| Crystal | Space group | System | Method | Remark | Result |
|---|---|---|---|---|---|
| m-O2Zr | - | Ir-on-Zr substitution, charge +1, spin 1, about C1 symmetry, nucleus: O with 1 Ir at 1.85 Å and 2 Zr at 2.18 to 2.27 Å, 1.85 Å from the atom with the most spin | r2SCAN on HSE06 geometries | the ground state is unsure; in a test radical the isotropic part was over 25% off the all-electron value | Fermi contact hyperfine coupling a_iso of ¹⁷O -20.0 MHz; ¹⁷O anisotropic hfi parameter (A∥ − a)/2 12.4 MHz |
| H at an interstitial site in amorphous In-Ga oxide (In:Ga = 1:1 at. ratio) | - | number of atoms: 180, sample index: 6 | r2SCAN + transition-state theory | a learned potential made the glass; the activation energy is too high, to judge by measurements | log10 diffusion coefficient (cm²/s) of the defect with charge +1 at T = 100 °C -18.9; log10 diffusion coefficient (cm²/s) of the defect with charge +1 at T = 200 °C -15.2; log10 diffusion coefficient (cm²/s) of the defect with charge +1 at T = 300 °C -12.8 |
| Mo_Si near the interface of monolayer MoS2 capped with amorphous SiO2 | - | a-SiO2 side, 3.1 Å from interface 2, site with 4 O nearest neighbors | TASK | one site in one model; one charge is only metastable; includes a wider rearrangement of the stack; the defect moves or rebonds away from this site; not converged with the cell's size; the same calculation in HSE06 missed its lab check | ε(0/-1) − E_VBM (monolayer MoS2) 2.61 eV |
| tetragonal GeO2 | - | Pd-on-Ge substitution, charge -1, spin 1/2, about C2h symmetry, nucleus: Ge with 6 O at 1.87 to 1.92 Å, 3.42 Å from the atom with the most spin, mean of 2 alike | HSE06 | the isotropic part lacks core polarization | ⁷³Ge hyperfine principal value A1 (ordered by increasing magnitude) -1.32 MHz; ⁷³Ge A-tensor principal component (second largest in magnitude) -1.37 MHz; ⁷³Ge A-tensor eigenvalue of largest magnitude -1.58 MHz |
| reaction Ru(acac)3* + O* → Ru(acac)2* + CH3C(O)2CHC(CH3)O* on Ru(10-15) precovered with 5.9 O per nm² | - | 1.69 nm² cell, acac: acetylacetonate | harmonic transition-state theory on optB88-vdW//rev-vdW-DF2 | the same calculation in rev-vdW-DF2 missed its lab check on clean surfaces' barriers; the layer rearranges into a higher form than its reference, and a lower one may exist; the search may have missed a lower arrangement of the layer; the barrier may be too low, as DFT didn't follow the whole path; DFT didn't follow the whole path; may be too fast, as any rise to the separated fragments isn't counted | common logarithm of the rate constant of the forward reaction in s⁻¹ per site, at 200 °C and unit coverages -7.8; common logarithm of the rate constant of the forward reaction in s⁻¹ per site, at 300 °C and unit coverages -4.3; common logarithm of the rate constant of the forward reaction in s⁻¹ per site, at 400 °C and unit coverages -1.9 |
| adsorbate-free AlN(10-10) | - | reaction AsH3(g) → AsH2* + H* (dissociative adsorption; AsH2 goes to the Al atom and H to the N atom) at two bonded surface atoms (bare Al and bare N), cell area 1.23 nm² | transition-state theory on RPBE//r2SCAN+rVV10 | r2SCAN+rVV10 missed its lab check on barriers | log10(r/s⁻¹) per free site from the gas at 1 Torr and 1100 °C 2.3; log10(r/s⁻¹) per free site from the gas at 1 Torr and 1350 °C 2.6; log10(r/s⁻¹) per free site from the gas at 1 Torr and 1600 °C 2.9 |
| amorphous Ga-Zn oxide (Ga:Zn = 2:1) | - | Ga atom (neighbours O at 1.82, 1.83 and 1.86 Å; H at 1.60 Å; nearest metal Ga at 2.95 Å; 1.6 Å from the defect) at an O vacancy holding two H (charge 0; as two H on metals; the missing O was bonded to 2 Ga and 1 Zn; nearest metals Ga at 1.7 Å, Ga at 1.9 Å, Zn at 2.0 Å, Zn at 3.0 Å and Ga at 3.1 Å) | r²SCAN | such values missed their lab check; a learned potential made the glass | ⁷¹Ga quadrupole coupling C_Q (eQV_zz/h) 10.4 MHz; electric field gradient asymmetry parameter 0.81 |
| reaction Ni(acac)* → Ni* + acac* on Ni/Si-terminated NiSi(010) (axes b < a < c) | - | acac: acetylacetonate | optB88-vdW//rev-vdW-DF2 | this method puts whole depositions too far uphill | reaction energy for separately adsorbed reactants and products -1.33 eV |
| V_O–2H complex near the interface of a-La2O3 on a-SiO2 | - | 1.8 Å deep in a-La2O3, measured from interface 1 | TASK | one site in one model; a metastable level in HSE06; includes a wider rearrangement of the stack; the same calculation in HSE06 missed its lab check | (+2/+1) charge transition level above the a-La2O3 VBM 3.74 eV; (+1/0) charge transition level above the a-La2O3 VBM 1.90 eV |
| amorphous In2O3 (a-In2O3) | - | O atom (bonded to 3 In; 3.37 Å from the defect) at an O vacancy holding one H (charge +1; as H on metal; the missing O was bonded to 4 In; nearest metals In at 2.0 Å, In at 2.4 Å, In at 2.5 Å, In at 2.6 Å and In at 3.4 Å) | HSE06 on r2SCAN geometries | such values missed their lab check; a learned potential made the glass | electric quadrupole coupling constant C_Q of the O-17 nucleus 4.29 MHz |
| TiB2 | P6/mmm | interstitial C, another low site, C next to 4 B and 2 Ti, 1.54 Å from the nearest ideal Ti site | r²SCAN | rough, from a coarse k-mesh | relaxation volume ΔV_rel 8.7 Å³ |
| Mn substituting for Si at the coincidence interface of tetragonal MoSi2(110) with O-terminated α-quartz SiO2(0001) | - | one solute atom per 1.59 nm², matched at 9:7 surface cells, rotated by 19°, SiO2 strained by 4.4% and 4% | PBEsol | not checked against measurements; an idealized interface, with no sites tried inside the SiO2; the partner has distorted | segregation energy at the most stable site, relative to a substitutional site in bulk MoSi2 (negative = favorable segregation) -1.30 eV |
| α-cristobalite SiO2(101) with 4.9 single silanols per nm² | - | etch step (*O)3SiF + H2O(g) → (*O)2SiF(OH) + *OH (H2O breaking the Si-O back bond; biaxially strained by +4%), 1.76 nm² cell | HSE06-D3(BJ)//r2SCAN+rVV10 with a ωB97M-V cluster correction | r2SCAN+rVV10 missed its lab check on barriers; a higher saddle may lie on the way; the reference surface relaxed to a lower form | energy barrier from the adsorbed reactants to the transition state 1.68 eV; transition-state energy relative to the separated reactants 1.00 eV; reverse barrier 0.89 eV |
| transition state for diffusion of N into the Al-terminated γ-TiAl(110) surface | - | indices of the four-atom cell, 1.5 N atoms/nm², between its most stable site on the surface and that up to 2.15 Å deep | rev-vdW-DF2 | - | maximum displacement of the host atoms 0.52 Å; host-lattice strain energy 0.84 eV |
| amorphous In-Zn oxide (In:Zn = 1:2) | - | O atom (bonded to 2 In and 2 Zn; 3.58 Å from the defect) at an O vacancy (charge +2; the missing O was bonded to 1 In and 3 Zn; nearest metals Zn at 1.8 Å, In at 2.5 Å, Zn at 2.5 Å, Zn at 2.6 Å and In at 3.3 Å) | r²SCAN | not checked against measurements; a learned potential made the glass; includes a lasting rearrangement of the glass; without the cell's charged background, about 0.2 eV higher per unit of positive charge; with the core hole its sign may differ | O 1s BE shift (initial state only) vs. mean O BE of the defect-free film -0.06 eV; initial-state contribution to the O 1s binding energy shift, referenced to the same atom with no defect present -0.12 eV |
| the aqueous equilibrium [GeCl(H2O)2]⁺ + H2O ⇌ [GeCl(OH)(H2O)2] + H⁺ | - | - | LC-ωPBE-D3(BJ)/SMD//B3LYP-D4 with no outer waters and a literature proton hydration energy | the same calculation in ωB97M-V/SMD missed its lab check; the method's mean absolute error on like measurements is 4.1 log units | acid dissociation exponent at 25 °C -1.4 |
| WSi2 | I4/mmm | Cl trapped at a vacancy of W, Cl next to 5 Si, including the vacancy's formation, Cl taken from HCl with release of H2, removed W referred to the pure element | r2SCAN+rVV10 on rescaled r2SCAN geometries | not checked against measurements; vacancy energies converge slowly with the cell's size in this crystal | solution energy E_sol excluding zero-point energy 6.86 eV; E_sol incl. r2SCAN ZPE 6.87 eV |
| GaP | F-43m | interstitial Li at the Ga core of the 30° Shockley partial, Burgers vector 1/6⟨112⟩, line along ⟨110⟩, glide plane (111), core structure: glide set, with its core atoms paired along the line, one defect per 15.4 Å of line | r²SCAN | this method missed its lab check in Si; includes the potential of a charged line, which depends on the cell | dislocation binding energy of the defect with charge +1, positive if attractive 0.78 eV |
| wurtzite ZnO with Ga on 12.5% of the cation sites and compensating vacancies on 6.25% of the cation sites | - | stress-free, one quasi-random Zn39Ga6O48 cell, lowest unconstrained path found for polarization reversal in 48 formula units | r2SCAN+rVV10 | - | volume per cation at the transition state 23.56 Å³; c/a at the transition state 1.577; theoretical electronic band gap (at the transition state) 1.18 eV |
| gas-phase dissociative electron attachment e⁻ + Rh(iPr-amd)(C2H4) → Rh(C2H4) + iPr-amd⁻ | - | iPr-amd: N,N'-diisopropylacetamidinato | B2GP-PLYP-D3(BJ)//ωB97X-D3(BJ) | not checked against measurements | 0 K thermochemical threshold energy 1.47 eV |
| Ta | No. 136 | Cr interstitial migration | r²SCAN | not checked against measurements; activation energies built on it missed their lab check | energy barrier for migration parallel to [001] 1.26 eV; migration energy for three-dimensional diffusion 1.43 eV |
| Ni at the Ru(0001)/Ti(0001) coincidence interface | - | one solute per 1.01 nm² of interface, lattice-matched at 16:13 surface cells with a 13.9° twist, mismatch strain of 2.2% and 2.2% taken up by Ti | r²SCAN | not checked against measurements; an idealized interface, with no sites tried inside the Ti | solute segregation energy to the lowest-energy site from a substitutional site in bulk Ru (negative if bound) -0.64 eV |
| silicon-rich hydrogenated amorphous silicon nitride (SiN:H) with 13% H (modelled as Si52N56H16) | - | reaction Si-Si + HCl → Si-Cl + H-Si of one molecule with one Si-Si bond, at one 2.41 Å bond picked as typical, with the attacked Si bonded to 1 H, 2 N and 1 Si, and the leaving Si to 3 N and 1 Si at angles of 107°, 110° and 111° to the bond | r2SCAN+rVV10 | barely checked against measurements; the glass is a bond-switching model; other bonds change too; probably about 0.2 eV too low, to judge by coupled cluster on molecules | relative TS energy ΔETS (w.r.t. the gas-phase reactant and guest-free glass) 2.26 eV; reaction barrier measured from the molecule's most stable state beside the bond 0.70 eV |
| reaction Cu(P(CH3)3)(Cp)* + H* → Cu(P(CH3)3)* + CpH* on Al-terminated θ-CuAl2(001) precovered with 16.4 H per nm² | - | supercell area of 1.83 nm² | rev-vdW-DF2 | this method missed its lab check on clean surfaces' barriers; the barrier may be too high, as the path starts above the reactants' lowest state; the surface itself rearranges; the layer rearranges into a higher form than its reference, and a lower one may exist; may include a further rebuilding of the surface; DFT didn't follow the whole path; the clean surface's cell may differ in width; the clean surface's value is doubtful; it binds differently on the clean surface | transition-state energy relative to that on the clean surface, both referenced to the gas phase 1.52 eV |